In$_4$O$_{11}$N$_2$ in P2/c, no. 13; rev-vdW-DF2; theoretical smallest direct band-gap energy E$_g$,dir 1.89 eV
Zn23SiSe18S6 in Cm; r2SCAN+rVV10; theoretical smallest direct band-gap energy E$_g$,dir 1.30 eV
Ni3Cr4O9 in C2/c; HSE06; theoretical smallest direct band-gap energy E$_g$,dir 4.04 eV
MgBa$_3$O$_4$ in R-3c, no. 167; r²SCAN; theoretical smallest direct band-gap energy E$_g$,dir 2.52 eV
chalcopyrite BeSiAs2 in I-42d; HSE06; theoretical smallest direct band-gap energy E$_g$,dir 1.64 eV
MoSiN3H in R3m; HSE06; theoretical smallest direct band-gap energy E$_g$,dir 2.62 eV
Al$_6$ZnAs$_4$Se$_4$ in I-42m, no. 121; HSE06; theoretical smallest direct band-gap energy E$_g$,dir 2.50 eV
MoScMgNaO$_6$ in C2, no. 5; HSE06; theoretical smallest direct band-gap energy E$_g$,dir 4.05 eV
TaCu$_2$CsTe$_2$S$_2$ in Ama2, no. 40; HSE06; theoretical smallest direct band-gap energy E$_g$,dir 2.29 eV
Al$_4$Ga$_5$SbAs$_8$ in Imm2, no. 44; HSE06; theoretical smallest direct band-gap energy E$_g$,dir 1.24 eV; theoretical density 4.61 g/cm³
InLi$_3$O$_3$ in P1, no. 1; HSE06; theoretical smallest direct band-gap energy E$_g$,dir 4.96 eV; theoretical band gap in the presence of spin-orbit coupling 4.80 eV
Sr$_9$O$_6$N$_2$ in P-31m, no. 162; HSE06; theoretical smallest direct band-gap energy E$_g$,dir 1.30 eV; theoretical band gap in the presence of spin-orbit coupling 1.05 eV; theoretical density 4.66 g/cm³; energy above the convex hull of competing phases 61 meV atom⁻¹
bismuth(III) telluride in Pnma, no. 62; optB86b-vdW; theoretical smallest direct band-gap energy E$_g$,dir 0.38 eV [measured: Bi2Te3 (R-3m): smallest direct gap = 0.18 eV]
lutetium(III) sulfide in R-3m, no. 166; HSE06; theoretical smallest direct band-gap energy E$_g$,dir 3.60 eV; theoretical band gap in the presence of spin-orbit coupling 2.98 eV [measured: Lu2S3 (corundum, R-3c): band gap = 3.18 eV]
BiAg$_2$IF$_4$ in Pnma, no. 62; HSE06; theoretical smallest direct band-gap energy E$_g$,dir 2.60 eV; theoretical band gap in the presence of spin-orbit coupling 2.49 eV; theoretical density 5.67 g/cm³; energy above the convex hull of competing phases 1 meV atom⁻¹
Cr$_2$Ni$_6$O$_9$ in P-31m, no. 162; HSE06; theoretical smallest direct band-gap energy E$_g$,dir 4.62 eV; theoretical density 6.20 g/cm³; energy above the convex hull of competing phases 38 meV atom⁻¹